Computed values

formula & system & theory & remark & result \\
\hline
O interstitial at the Σ3 (112)[1-10] symmetric tilt grain boundary in CsCl-type RuAl & one solute atom per 0.87 nm² & r2SCAN & not checked against measurements; the host has moments that may be an artifact & Rice-Wang change in work of separation per solute atom, solute left in its as-cleaved position (negative if embrittling) -1.82 eV; solute-induced change in work of separation, without solute migration to a more stable surface site -0.33 J/m2; ΔE$_{seg}$,FS of an interstitial solute from bulk RuAl, no solute repositioning after cleavage (negative if bound) -2.43 eV \\
(21-31) twin boundary in hcp Ru with Cu solute & one solute atom per 0.93 nm² & r2SCAN & only its sign was checked against measurements; the host has moments that may be an artifact & Rice-Wang change in work of separation per solute atom, solute left in its as-cleaved position (negative if embrittling) -0.76 eV; solute-induced change in work of separation, without solute migration to a more stable surface site -0.13 J/m2 \\
fcc Cu Σ3(112)[1-10] symmetrical tilt grain boundary with S solute & one solute atom per 0.63 nm² & r2SCAN & only its sign was checked against measurements & Rice-Wang change in work of separation per solute atom, solute left in its as-cleaved position (negative if embrittling) -1.72 eV; solute-induced change in work of separation, without solute migration to a more stable surface site -0.44 J/m2 \\
MnP-type NiSi with Ru substituted on Si sites at the (110) twin boundary & one solute atom per 0.68 nm² & PBEsol & not checked against measurements; a lower, rearranged form isn't counted; the fracture surfaces are metastable & free-surface minus interface segregation energy per solute atom (Rice-Wang, negative = embrittling), with the most stable site on either fracture surface -0.89 eV \\
Co-doped Σ7 (321)[-111] symmetric tilt grain boundary in fcc Rh & one solute atom per 0.81 nm² & r2SCAN & only its sign was checked against measurements; the host has moments that may be an artifact & free-surface minus interface segregation energy per solute atom (Rice-Wang, negative = embrittling), with the most stable site on either fracture surface -0.20 eV; ΔW$_{sep}$ (solute at its lowest-energy fracture-surface site) -0.04 J/m2 \\
magnesium atom in place of scandium at the Σ5 [001](210) symmetric tilt grain boundary in L12 Al$_3$Sc & one solute atom per 1.12 nm² & PBEsol & not checked against measurements & free-surface minus interface segregation energy per solute atom (Rice-Wang, negative = embrittling), with the most stable site on either fracture surface -0.57 eV \\
Mn-doped Σ9 (221)[1-10] symmetric tilt grain boundary of fcc Ir & one solute atom per 0.89 nm² & r2SCAN & only its sign was checked against measurements & free-surface minus interface segregation energy per solute atom (Rice-Wang, negative = embrittling), with the most stable site on either fracture surface -0.44 eV; ΔW$_{sep}$ (solute at its lowest-energy fracture-surface site) -0.08 J/m2 \\
Cl at the coherent interface of Rh(111) with Ru(0001) & one solute atom per 0.75 nm², matched at 1:1 surface cells, rotated by 0°, Ru strained by -0.6% and -0.6% & RPBE & the same calculation in r2SCAN missed its lab check; an idealized interface, with no sites tried inside the Ru; the conductor would break within itself first & Rice-Wang embrittlement energy per solute atom, signed negative for embrittlers and positive for cohesion enhancers, solute ending up on the Ru fracture surface -4.91 eV \\
substitutional S on Al sites at the Al$_3$Sc(111)/TaN(0001) interface (WC-type TaN, N-terminated) & one solute atom per 0.87 nm², matched at 1:4 surface cells, rotated by 0°, TaN strained by -1.6% and -1.6% & RPBE & the same calculation in r2SCAN missed its lab check; an idealized interface, with no sites tried inside the TaN; the fracture surfaces are metastable; the conductor would break within itself first & ΔW$_{sep}$ per solute atom (Rice-Wang), solute on the Al$_3$Sc fracture surface, negative for embrittlement -1.08 eV \\
thorium at the coincidence interface of iridium (111) with silicon-terminated 3C-SiC(111) & one solute atom per 0.77 nm², matched at 4:3 surface cells, rotated by 30°, SiC strained by 1.9% and 1.9% & RPBE & the same calculation in r2SCAN missed its lab check; an idealized interface, with no sites tried inside the SiC; the conductor would break within itself first & Rice-Wang embrittlement energy per solute atom, signed negative for embrittlers and positive for cohesion enhancers, solute ending up on the Ir fracture surface -2.14 eV \\
bcc Mo bicrystal with Cl at its Σ3 (110) twist boundary & one solute atom per 0.84 nm² & r2SCAN & only its sign was checked against measurements & free-surface minus interface segregation energy per solute atom (Rice-Wang, negative = embrittling), with the most stable site on either fracture surface -5.67 eV; ΔW$_{sep}$ (solute at its lowest-energy fracture-surface site) -1.08 J/m2 \\
Cu substituting for Co at the coincidence interface of Si-terminated CoSi2(111) with β-Si3N4(0001) & one solute atom per 0.49 nm², matched at 4:1 surface cells, rotated by 0°, Si3N4 strained by -1.2% and -1.2% & RPBE & the same calculation in r2SCAN missed its lab check; an idealized interface, with no sites tried inside the Si3N4; the fracture surfaces are metastable & ΔW$_{sep}$ per solute atom (Rice-Wang), solute on the CoSi$_2$ fracture surface, negative for embrittlement -0.11 eV \\
Cl substituting for Mo at the coincidence interface of tetragonal MoSi2(110) with bcc Ta(110) & one solute atom per 1.06 nm², matched at 3:7 surface cells, rotated by 24.7°, Ta strained by 1.4% and -3.1% & PBEsol & the same calculation in r2SCAN missed its lab check; an idealized interface, with no sites tried inside the Ta; a lower, rearranged form isn't counted; the conductor would break within itself first & ΔW$_{sep}$ per solute atom (Rice-Wang), solute on the MoSi$_2$ fracture surface, negative for embrittlement -3.56 eV \\
Co at the Cu(111)/α-quartz SiO$_2$(0001) coincidence interface with O-terminated SiO$_2$ & one solute atom per 0.66 nm², matched at 4:1 surface cells, rotated by 0°, SiO2 strained by 2.8% and 2.8% & RPBE & the same calculation in r2SCAN missed its lab check; an idealized interface, with no sites tried inside the SiO2; the conductor would break within itself first; the bare oxygen-rich face may have a lower form & Rice-Wang embrittlement energy per solute atom, signed negative for embrittlers and positive for cohesion enhancers, solute ending up on the Cu fracture surface -0.04 eV \\
Si substituting for Ir at the metastable form of the coincidence interface of IrAl(110) with O-terminated α-quartz SiO2(0001) & one solute atom per 1.27 nm², matched at 10:6 surface cells, rotated by 0°, SiO2 strained by 1.4% and -0.6% & RPBE & the same calculation in r2SCAN missed its lab check; an idealized interface, with no sites tried inside the SiO2; the partner has distorted; the clean interface may be only metastable; the fracture surfaces are metastable; the conductor would break within itself first; the bare oxygen-rich face may have a lower form & ΔW$_{sep}$ per solute atom (Rice-Wang), solute on the IrAl fracture surface, negative for embrittlement 0.41 eV \\
Ta at the Ir(111)/TiN(111) coincidence interface with Ti-terminated TiN & one solute atom per 1.02 nm², matched at 16:13 surface cells, rotated by 13.9°, TiN strained by 0.8% and 0.8% & RPBE & the same calculation in r2SCAN missed its lab check; an idealized interface, with no sites tried inside the TiN; the conductor would break within itself first & Rice-Wang embrittlement energy per solute atom, signed negative for embrittlers and positive for cohesion enhancers, solute ending up on the Ir fracture surface -0.42 eV \\
Si at the Cu(111)/TiN(111) coincidence interface with N-terminated TiN & one solute atom per 0.66 nm², matched at 4:3 surface cells, rotated by 30°, TiN strained by -2.4% and -2.4% & PBEsol & the same calculation in r2SCAN missed its lab check; an idealized interface, with no sites tried inside the TiN & Rice-Wang embrittlement energy per solute atom, signed negative for embrittlers and positive for cohesion enhancers, solute ending up on the Cu fracture surface -0.03 eV \\
N at the Rh(111)/Ti(0001) coincidence interface & one solute atom per 1.00 nm², matched at 16:13 surface cells, rotated by 13.9°, Ti strained by 1.6% and 1.6% & PBEsol & the same calculation in r2SCAN missed its lab check; an idealized interface, with no sites tried inside the Ti; a lower, rearranged form isn't counted; the conductor would break within itself first & Rice-Wang embrittlement energy per solute atom, signed negative for embrittlers and positive for cohesion enhancers, solute ending up on the Ti fracture surface -1.26 eV \\
Cl at the Cu(111)/Ti(0001) coincidence interface & one solute atom per 0.66 nm², matched at 4:3 surface cells, rotated by 30°, Ti strained by -0.6% and -0.6% & PBEsol & the same calculation in r2SCAN missed its lab check; an idealized interface, with no sites tried inside the Ti; a lower, rearranged form isn't counted; the conductor would break within itself first & Rice-Wang embrittlement energy per solute atom, signed negative for embrittlers and positive for cohesion enhancers, solute ending up on the Cu fracture surface -2.24 eV \\
WSi$_2$ (C11b), (112)[1-10] symmetric tilt GB, Al on W site & one solute atom per 0.82 nm² & PBEsol & not checked against measurements & free-surface minus interface segregation energy per solute atom (Rice-Wang, negative = embrittling), with the most stable site on either fracture surface -1.70 eV \\
substitutional As on Si sites at the Σ11 (113)[1-10] symmetric tilt grain boundary of fluorite-type CoSi$_2$ & one solute atom per 0.94 nm² & PBEsol & not checked against measurements; the fracture surfaces are metastable & free-surface minus interface segregation energy per solute atom (Rice-Wang, negative = embrittling), with the most stable site on either fracture surface -1.42 eV \\
O at an interstitial site of the Σ5 (310)[001] symmetrical tilt boundary in CsCl-structured IrAl & one solute atom per 0.85 nm² & RPBE & not checked against measurements & free-surface minus interface segregation energy per solute atom (Rice-Wang, negative = embrittling), with the most stable site on either fracture surface -1.38 eV \\
Cl→Al substitution (Cl in place of Al) at the Σ3 (112)[1$\bar{1}$0] symmetric tilt GB in CsCl-structure RhAl & solute coverage of one atom per 0.87 nm² & PBEsol & not checked against measurements & free-surface minus interface segregation energy per solute atom (Rice-Wang, negative = embrittling), with the most stable site on either fracture surface -3.48 eV \\
interstitial fluorine at the commensurate interface between Ti(0001) and silicon-terminated CoSi$_2$(111) & one solute atom per 0.86 nm², matched at 7:12 surface cells, rotated by 10.9°, Ti strained by -2.2% and -2.2% & RPBE & the same calculation in r2SCAN missed its lab check; an idealized interface, with no sites tried inside the Ti; the partner has distorted; the fracture surfaces are metastable; the interface was relaxed in a higher electronic state; the conductor would break within itself first & ΔW$_{sep}$ per solute atom (Rice-Wang), solute on the CoSi$_2$ fracture surface, negative for embrittlement -0.33 eV \\